amorphous 2:1:1 indium-gallium-zinc oxide, Ga atom (with a share of the trapped electrons; neighbours O at 1.85, 1.85 and 2.00 Å; nearest metal Ga at 2.43 Å; 1.7 Å from the defect) at an O vacancy (charge 0; the missing O was bonded to 1 In and 2 Ga; nearest metals Ga at 1.1 Å, Ga at 1.7 Å, In at 2.6 Å, In at 3.0 Å and Zn at 3.3 Å) by r2SCAN ΔSCF (remark: not checked against measurements; a learned potential made the glass) -> core-level Ga 2p binding-energy shift (relative to its element's mean in the defect-free film) -0.54 eV